Simulation summary

Task: estimate the DFT-PBEsol result for Sr2AcYO4I2 [Amm2, #38].
Answer: formation energy per atom -2.91 eV atom⁻¹

Task: estimate the DFT-HSE06 result for NiAg11Sn4 [Pmm2, #25].
Answer: near-Fermi-level density of states (DOS, window half-width ≈ 0.4 eV) 0.275 states/eV per atom

Task: estimate the HSEsol result for the RbCrCl3(110) surface [C2/c, #15] (12.0 Å thick layer) (remark: not the ground state).
Answer: ionization potential (IP) 5.32 eV

Task: estimate the r2SCAN+D3(BJ)-ATM result for the neutral V(Ca) defect in CaZnSi2N4 [I-4, #82] (40-site supercell).
Answer: total spin magnetic moment of the cell 2 μB and maximum spin magnetic moment on a single atom 0.186 μB

Q: What does TPSSh give for K2TlCl3 [Immm, #71]?
A: The calculated largest gap near EF is 4.868 eV and the calculated highest occupied to lowest unoccupied eigenvalue gap is 4.868 eV.

Task: estimate the DFT-HSE06 result for the CaHOF(010) surface [Pmn2_1, #31] (11.1 Å thick layer).
Answer: surface energy 0.45 J/m²

Q: What does DFT-HSE06 give for the neutral Ge(Ga) defect (5-fold site) in Ba2Zn4Ga3Ge [C222, #21] (relative to the pure elements, supercell of 30 atoms) (remark: doubtful: it includes the strain energy of another functional's geometry)?
A: The E_form is -0.39 eV.

Q: What does PBE0 give for the Ga(Tl) defect in KTlO2 [R-3m, #166] (1 out of 13)?
A: The calculated largest gap near EF is 2.914 eV and the calculated highest occupied to lowest unoccupied eigenvalue gap is 2.914 eV.

Q: What does DFT-HSE06 give for the N(O) defect (site 2 of 3) in BaHfAs2O8 [C2/m, #12] (1 out of 24) (remark: doubtful)?
A: The calculated largest gap near EF is 2.859 eV.

Q: What does N12 give for the (10-10) surface of ZrNiAuAl [P-3m1] (11.0 Å film)?
A: The near-Fermi-level density of states (DOS, window half-width ≈ 0.2 eV) is 0.668 states/eV per atom.

Q: What does HSE12 give for the Cs4RbCuSb2(11-20) surface [R-3m, #166] (12.7 Å thick layer)?
A: The calculated lowest direct band-gap energy E_dir is 0.888 eV.

Task: estimate the MACE-MPA-0 (machine-learned potential) result for the TiMo2(110) surface [I4/mmm, #139] (11.0 Å thick layer).
Answer: surface energy 2.58 J/m²